Computed values

## chalcopyrite CuAlS$_2$, point defect $\mathrm{Te_{Cu}}$, substitution level 1/8
MACE-MPA-0 (machine-learned potential) results
energy of substitution: 2.70 eV

## ZnV2O4 (space group Fd-3m), Pt substituting for V, 1 in 8
PBEsol results
remark: not the ground state
energy of substitution: 5.87 eV

## TiCoSn (space group Pnma)
r²SCAN+rVV10 results
DOS near E$_F$ (about ±0.4 eV): 0.528 states/eV per atom

## YRuSi (space group P4/nmm)
r2SCAN results
DOS near E$_F$ (about ±0.4 eV): 0.589 states/eV per atom

## Sn$_2$ZnO$_3$ (space group Pmn2$_1$), 2D sheet, 2-layer-thick film
r2SCAN results
VBM depth below vacuum: 5.14 eV

## Ti$_3$PdNi$_2$ (space group P4/mmm)
vdW-DF2 results
remark: doubtful: it includes the strain energy of another functional's geometry
formation energy: -0.36 eV/atom

## MgCd$_2$SeTe$_2$ (space group P1), point defect $\mathrm{Sb_{Se}}$ (next to 2 Cd and 2 Mg), substitution level 1/6
B3LYP results
calculated energy gap between occupied and unoccupied states: 0.876 eV
total spin magnetic moment of the cell: 1 Bohr magnetons
maximum site-projected spin moment: 0.345 Bohr magnetons

## Ga3AlNAs3 (space group Pmm2), Cd substituting for Ga (site 3 of 3), 1 in 12
PET-OMat-S (machine-learned potential) results
energy of substitution: 0.66 eV

## BiSbTe3 (space group Pmn21), sheet, 1 layer
r²SCAN+D3(BJ) results
VBM depth below vacuum: 5.16 eV

## SrCO$_3$ (space group Ama2), (110) slab, 8.0 Å slab
LDA results
remark: doubtful: it includes the strain energy of another functional's geometry
surface formation energy: 0.59 J/m2

## Ag$_2$Cd$_2$Ga$_2$TeSe$_5$ (space group P1)
r2SCAN results
energy of mixing ΔE$_{mix}$ (reference states: AgCdGaTe$_3$ and AgCdGaSe$_3$, both in space group Cc): -1.889 meV per atom

## LaPd$_2$Al$_4$Si (space group P4/nmm), point defect $\mathrm{Sn_{Si}}$, substitution level 1/4
r²SCAN+D3(BJ)-ATM results
DOS near E$_F$ (about ±0.4 eV): 0.334 states/eV per atom